Task: estimate the PBE+D3 result for HgZnSnS4 [I-4].
Answer: hole mass (harmonic mean over directions) 0.388 m_e

Task: estimate the LDA result for GaYN2 [Cm] (remark: doubtful).
Answer: hole mass (harmonic mean over directions) 1.595 m_e

Task: estimate the PBEsol result for HfMg$_{4}$SiO$_{8}$ [F$\bar{4}$3m].
Answer: hole mass (harmonic mean over directions) 2.658 m_e, shear modulus (Hill average) 72.10 GPa, Young's modulus (Hill average) 188.1 GPa, elastic constant C11 240.7 GPa and elastic constant C12 119.5 GPa

Task: estimate the PBE+D3(BJ) result for In$_{4}$ZnMgO$_{8}$ [F$\bar{4}$3m] (remark: doubtful).
Answer: hole mass (harmonic mean over directions) 1.674 m_e

Task: estimate the PBEsol result for Pb$_{2}$Cd$_{4}$SeS$_{5}$ [P3m1].
Answer: hole mass (harmonic mean over directions) 1.181 m_e

Q: What does PBEsol give for Cr$_{3}$KO$_{8}$ [C2/m] (-2% [001] uniaxial strain) (remark: doubtful: the gap is so narrow that the bands may be inverted)?
A: The hole mass (harmonic mean over directions) is 2.258 m_e.

Q: What does PBEsol give for SnZn$_{2}$GeO$_{6}$ [R3] (biaxial ε$_{∥}$ = +1.6%, (0001) plane)?
A: The hole mass (harmonic mean over directions) is 3.625 m_e, the energy relative to the unstrained cell is 6.166 meV/atom and the mean in-plane stress, positive in tension is 6.089 GPa.

Task: estimate the WC result for PbTlBr$_{3}$ [Pm$\bar{3}$m].
Answer: hole mass (harmonic mean over directions) 0.124 m_e

Task: estimate the r2SCAN result for ZrHfMgBaO$_{6}$ [Pmmm] (remark: doubtful).
Answer: hole mass (harmonic mean over directions) 1.372 m_e

Q: What does GLLB-SC give for HfCs$_{2}$F$_{6}$ [P$\bar{3}$m1] (remark: doubtful)?
A: The hole mass (harmonic mean over directions) is 2.001 m_e.

Q: What does optB88-vdW give for Sc$_{2}$Ge$_{2}$S$_{5}$ [P$\bar{3}$m1]?
A: The hole mass (harmonic mean over directions) is 0.494 m_e.

Task: estimate the PBEsol result for m-HfO$_{2}$ (biaxial ε$_{∥}$ = -2.25%, (001) plane) (remark: doubtful).
Answer: hole mass (harmonic mean over directions) 3.461 m_e

Task: estimate the PBEsol result for Mg3Zn2CdS3Se3 [P31m] (-1.2% uniaxial strain along [0001]).
Answer: hole mass (harmonic mean over directions) 0.343 m_e, energy relative to the unstrained cell 0.687 meV/atom and uniaxial stress, positive in tension -0.775 GPa

Q: What does mBJ give for NaSbSeTe [P3m1]?
A: The hole mass (harmonic mean over directions) is 0.128 m_e.

Task: estimate the PBEsol result for Rh$_{2}$CoO$_{4}$ [Fd$\bar{3}$m] (biaxial ε$_{∥}$ = +1%, (001) plane) (remark: doubtful: the gap is so narrow that the bands may be inverted).
Answer: hole mass (harmonic mean over directions) 1.149 m_e

Task: estimate the optB88-vdW result for ordered Zr$_{1.5}$Hf$_{1.5}$N$_{4}$ [Imm2] (remark: doubtful).
Answer: hole mass (harmonic mean over directions) 0.649 m_e

Q: What does LDA give for Zn2Cd4SeTe5 [Pmm2] (+2.4% biaxial strain in the (010) plane, other dimensions held)?
A: The hole mass (harmonic mean over directions) is 0.087 m_e.

Task: estimate the mBJ result for Ge$_{2}$N$_{2}$O [Cmc2$_{1}$] (ε$_{biax}$ = +3% in the (001) plane, all other strains zero) (remark: doubtful).
Answer: hole mass (harmonic mean over directions) 2.708 m_e

Task: estimate the LDA result for In2AlP2As [P3m1].
Answer: hole mass (harmonic mean over directions) 0.114 m_e

Task: estimate the LDA result for InB$_{2}$N$_{3}$ [Amm2] (remark: doubtful).
Answer: hole mass (harmonic mean over directions) 0.660 m_e

Task: estimate the r²SCAN+D4 result for B$_{2}$NP [P$\bar{6}$m2].
Answer: hole mass (harmonic mean over directions) 0.115 m_e

Q: What does LDA give for Mg3SSe2 [P-6m2]?
A: The hole mass (harmonic mean over directions) is 0.567 m_e.

Task: estimate the PBEsol result for SrNb2O6 [P4/mmm] (+1.5% biaxial strain in the (001) plane) (remark: doubtful).
Answer: hole mass (harmonic mean over directions) 1.456 m_e

Q: What does rev-vdW-DF2 give for beta-SiBr$_{4}$ (under uniaxial strain of +1.5% in the [001] direction, other dimensions fixed)?
A: The hole mass (harmonic mean over directions) is 2.418 m_e, the energy relative to the unstrained cell is -0.071 meV/atom and the uniaxial stress, positive in tension is 0.189 GPa.